Calculations on a neutral Nb vacancy in NbPtGe in Pnma (Nb-rich) with PBEsol yield a defect formation energy of 1.01 eV.
Calculations on PbMg7Sc16O32 in P-43m with r2SCAN0 yield a theoretical band gap of 5.14 eV.
Calculations on K4SCl2 in I41/amd with r2SCAN+rVV10 yield an energy of formation of -1.81 eV per atom.
Calculations on KBi2CuS4 in Cmc21 with HSE06 with spin-orbit coupling yield a theoretical band gap of 0.66 eV.
With r2SCAN, we obtain for the (101) face of L10 iron palladium in P4/mmm a surface energy of 1.79 J/m².
With r2SCAN, we obtain for Ca4Sb2O9 in P-3c1 a shear modulus of 56 GPa and a Young's modulus of 146 GPa.
With r2SCAN, we obtain for Sr2HfS4 (strontium hafnium sulfide) in Pbam a bulk modulus of 58 GPa.
With r2SCAN+rVV10, we obtain for Mg2ZnS3 in Cmc21 a density of 2.71 g/cm³, an energy above competing phases of 44 meV/atom and a cohesive energy of 3.84 eV/atom.
Calculations on Ti6ZnGa intermetallic in Pm-3 with r2SCAN (remark: the magnetic order is undecided) yield a net moment of 0.00 μB per atom.
With r2SCAN, harmonic, we obtain for monoclinic copper germanium sulfide a lowest optical phonon at Γ (negative if imaginary) by r2SCAN of 68 cm⁻¹, a highest phonon at Γ without the LO shift by r2SCAN of 398 cm⁻¹, a lowest phonon among the waves that double the cell (negative if imaginary) by r2SCAN of 53 cm⁻¹, a most imaginary phonon (negative, or 0 if there is none) by r2SCAN of 0 cm⁻¹, a top of the phonon spectrum by r2SCAN of 408 cm⁻¹ and a mean phonon frequency by r2SCAN of 208 cm⁻¹.
With an optimally tuned hybrid (PBE-based), we obtain for corundum-type indium oxide in R-3c a tuned share of exact exchange at short range of 22.1 % and a spread of the Wannier function that it's tuned on of 1.27 Å².
Calculations on the (110) face of Zn16TiW7O32 (zinc titanium tungsten oxide) in C2 with r2SCAN+U yield a surface energy of 0.49 J/m².